Sb2Se2Te (space group R3m), S substituting for Te, 1 in 7 by rVV10 => substitution energy E_sub -0.25 eV
MgTaRuIr (space group F-43m), aluminum substitutional on magnesium, 1 of 8 replaced by r2SCAN meta-GGA (remark: doubtful) => substitution energy E_sub -0.75 eV
Ti2TaSn (space group P42/mmc), Mn substituting for Ti, 1 in 16 by DFT (PBEsol) => substitution energy E_sub 0.61 eV
Al5NAs3Sb (space group Cm), silicon substitutional on arsenic (site 1 of 3), 1 of 18 replaced by r2SCAN meta-GGA => substitution energy E_sub 1.90 eV
2H-TaSe2 (space group P63/mmc), Ru substituting for Ta, 1 in 8 by r2SCAN meta-GGA (remark: doubtful: it includes the strain energy of another functional's geometry) => substitution energy E_sub 0.60 eV
ScAgSn (space group P63mc), cadmium substitutional on tin, 1 of 12 replaced by r2SCAN+SOC => substitution energy E_sub 1.16 eV
ZrPd7As2 (space group Fmmm), gold substitutional on palladium (12-fold site), 1 of 21 replaced by DFT-LDA (remark: doubtful: it includes the strain energy of another functional's geometry) => substitution energy E_sub 0.68 eV
Hf7TiC8 (space group C2/m), scandium substitutional on hafnium (site 4 of 4), 1 of 14 replaced by SevenNet-0 (machine-learned potential) => substitution energy E_sub 0.90 eV
TiNbMo6 (space group P4/mmm), Mn substituting for Mo (site 2 of 3), 1 in 24 by r2SCAN meta-GGA => substitution energy E_sub 1.11 eV
Zr4ZnInC2 (space group P-6m2), gold substitutional on zinc, 1 of 4 replaced by SevenNet-l3i5 (machine-learned potential) => substitution energy E_sub -0.59 eV
ZrGe (space group Pnma), As substituting for Ge, 1 in 16 by r2SCAN+D3(BJ) (remark: doubtful: it includes the strain energy of another functional's geometry) => substitution energy E_sub -0.12 eV
In3SbTe6 (space group P21/m), lead substitutional on antimony, 1 of 4 replaced by r2SCAN+D3(BJ) => substitution energy E_sub -0.67 eV
RuO2 (space group Pa-3), hafnium substitutional on ruthenium, 1 of 8 replaced by r2SCAN meta-GGA (remark: doubtful) => substitution energy E_sub -6.11 eV
Sr2Pd4Zn5 (space group Fmmm), cadmium substitutional on zinc (site 3 of 3), 1 of 15 replaced by PET-OMat-S (machine-learned potential) => substitution energy E_sub 0.36 eV
MgHgZn2S4 (space group I-42m), antimony substitutional on sulfur, 1 of 16 replaced by r2SCAN+D3(BJ) (remark: doubtful) => substitution energy E_sub 3.09 eV
wurtzite GaN, calcium substitutional on gallium, 1 of 18 replaced by PET-OMat-S (machine-learned potential) => substitution energy E_sub 1.06 eV
Ga4NPAs2 (space group Amm2), antimony substitutional on arsenic, 1 of 8 replaced by r2SCAN+rVV10 => substitution energy E_sub 1.13 eV
Ge2Si (space group Pmm2), Al substituting for Si (site 1 of 4), 1 in 16 by r2SCAN+rVV10 => substitution energy E_sub 0.35 eV
Cu3SbSe4 (space group I-42m), magnesium substitutional on antimony, 1 of 4 replaced by r2SCAN meta-GGA => substitution energy E_sub -1.87 eV
CaMgCu (space group Pbcm), Al substituting for Mg, 1 in 8 by DFT-LDA (remark: doubtful: it includes the strain energy of another functional's geometry) => substitution energy E_sub -0.55 eV
TiNbW2N4 (space group Amm2), F substituting for N (next to 2 Nb, 1 Ti and 3 W), 1 in 12 by HSE06 hybrid DFT (remark: doubtful: it includes the strain energy of another functional's geometry) => substitution energy E_sub 2.32 eV
Na2Ga2GeSe6 (space group Fdd2), indium substitutional on germanium, 1 of 4 replaced by PET-OMat-S (machine-learned potential) => substitution energy E_sub 0.01 eV
Ta2AlC MAX phase (space group P63/mmc), Hg substituting for Al, 1 in 8 by optPBE-vdW (remark: doubtful: it includes the strain energy of another functional's geometry) => substitution energy E_sub 1.31 eV
cubic perovskite SrSiO3, selenium substitutional on oxygen, 1 of 24 replaced by DFT (PBEsol) => substitution energy E_sub 7.28 eV
Zr2PdAl (space group P4/mmm), Ta substituting for Zr, 1 in 16 by optB88-vdW (remark: doubtful: it includes the strain energy of another functional's geometry) => substitution energy E_sub 0.68 eV
RbCu4Se3 (space group P4/mmm), gold substitutional on copper, 1 of 16 replaced by r2SCAN meta-GGA => substitution energy E_sub 0.60 eV
In7As4Sb3 (space group R3), Si substituting for As (site 2 of 2), 1 in 8 by HSE06 hybrid DFT => substitution energy E_sub 1.80 eV
B19 TiPd (space group Pmma), zirconium substitutional on titanium, 1 of 16 replaced by r2SCAN meta-GGA => substitution energy E_sub -0.05 eV
TiNb6Ga (space group Amm2), Al substituting for Ga, 1 in 4 by r2SCAN meta-GGA => substitution energy E_sub 0.10 eV
NaBi2TaO6 (space group R3), tungsten substitutional on tantalum, 1 of 4 replaced by DFT (PBEsol) => substitution energy E_sub 3.53 eV
NaO4I (space group C2/c), Ca substituting for Na, 1 in 4 by DFT (PBEsol) => substitution energy E_sub -3.30 eV
stannite Cu2CdSnSe4, oxygen substitutional on selenium, 1 of 16 replaced by DFT-LDA (remark: doubtful: it includes the strain energy of another functional's geometry) => substitution energy E_sub -0.69 eV